First-principles data

- rhombohedral CaCsN3O6 (space group R3): r²SCAN lowest optical phonon at the zone centre (negative if imaginary) 71.21 cm⁻¹, mean electronic relative permittivity 2.497, long-wavelength refractive index (mean over directions) 1.580, birefringence (extraordinary less ordinary index) 0.014
- tetragonal Cd2GeSe4 (space group I-42m): GGA-PBEsol (remark: without LO-TO splitting) top optical phonon 277 cm-1
- rutile SnO2, -2% uniaxial strain along [001]: DD-RSH-CAM calculated smallest direct gap 4.177 eV; vs lab value: unstrained SnO2 (tetragonal, P42/mnm): band gap = 3.6 eV
- tetragonal CdNaKS2 (space group I-4m2): DFT-LDA (remark: without LO-TO splitting) top optical phonon 308 cm-1
- Sr2ZnSi (space group Amm2): GGA-PBEsol (remark: without LO-TO splitting) top optical phonon 258 cm-1
- BaSrCdB2O6 (space group Cm): r2SCAN+D3(BJ) volume 12.9 Å³/atom
- tetragonal CdLa2Ba (space group P4mm): HSE (remark: without LO-TO splitting) top optical phonon 100 cm-1
- orthorhombic TiGeSi2O8 (space group Immm), +1.6% biaxial strain in the (001) plane, other dimensions held: GGA-PBEsol (remark: without LO-TO splitting) top optical phonon 857 cm-1